When N<sub>2</sub> on Ru(0001) precovered with 1.3 ethylbenzene molecules per nm² (1.59 nm² cell, PhEt: ethylbenzene) is calculated with rev-vdW-DF2 (remark: this method missed its lab check on clean surfaces; the clean surface's cell may differ in width), the ΔΔE_ads vs. clean surface (positive = weaker binding) is 0.01 eV. When MoO<sub>2</sub>Br<sub>2</sub> on Si/Mo(110) at an Si precoverage of 10.7 atoms/nm² (lateral cell area: 1.12 nm²) is calculated with optB88-vdW//rev-vdW-DF2 (remark: the same calculation in rev-vdW-DF2 missed its lab check on clean surfaces; an adsorbed state may be short-lived; it may split as it lands), the ΔΔE_ads vs. clean surface (positive = weaker binding) is 3.06 eV. When O<sub>2</sub> on Cl/Rh(111) at an Cl precoverage of 6.0 atoms/nm² (lateral cell area: 1.01 nm²) is calculated with optB88-vdW//rev-vdW-DF2 (remark: the same calculation in rev-vdW-DF2 missed its lab check on clean surfaces; an adsorbed state may be short-lived), the ΔΔE_ads vs. clean surface (positive = weaker binding) is 0.39 eV. When Al(CH<sub>3</sub>)<sub>3</sub>_ad on the NiAl(110) facet terminated by both Al and Ni and already bearing Cl adatoms at an areal density of 7.5 nm⁻² (lateral cell area: 0.94 nm²) is calculated with optB88-vdW//rev-vdW-DF2 (remark: the same calculation in rev-vdW-DF2 missed its lab check on clean surfaces; it binds differently on the clean surface), the ΔΔE_ads vs. clean surface (positive = weaker binding) is 0.22 eV. When O2 adsorbed on Ir(111) precovered with 1.2 (EtCp) per nm² (1.61 nm² cell) is calculated with rev-vdW-DF2 (remark: this method missed its lab check on clean surfaces; the clean surface's cell may differ in width), the ΔΔE_ads vs. clean surface (positive = weaker binding) is -0.15 eV.